Simulation summary

SnCSi6 (R3m) was studied in PBEsol, where its volume equals 18.6 Å³/atom. Within PBEsol, a neutral Pt vacancy in Pt2Al3 (P-3m1) (supercell of 30 atoms, under aluminum-rich conditions) is found to have a formation energy of 0.69 eV. A sheet of Ga4TeSeS2 was studied in r2SCAN (remark: doubtful), where its ionization potential equals 5.81 eV. Bi substituting for Ge in Ta2W3Ge2Si8 (Fmm2) (16.7% Bi) was studied in r2SCAN, where its lattice constant a equals 4.638 Å, its lattice constant b equals 23.16 Å, its lattice constant c equals 8.040 Å, its mean distance from the doped site to its 10 nearest neighbours equals 2.769 Å and its change in volume per atom equals 1.736 %. Measurements on bulk PbSe (Fm-3m) find a band gap of 0.27 eV (approximate). Within revPBE, the (110) facet of clausthalite (PbSe) (slab thickness = 8.6 Å) is found to have a theoretical band gap of 1.11 eV. The (010) facet of Li2TaNbO6 (Amm2) (slab thickness = 6.6 Å) was studied in PBEsol, where its mean distance to the nearest neighbour equals 1.866 Å, its distance between the film's outermost nuclei equals 6.076 Å and its shortest distance between two atoms equals 1.816 Å. Within LDA, the (001) facet of KSbSe2 (P2/c) (slab thickness = 6.3 Å) is found to have an electron affinity of 4.09 eV. Within PBEsol, the (100) facet of TiNiGe2 (Pmn21) (slab thickness = 9.7 Å) is found to have a work function of 4.33 eV.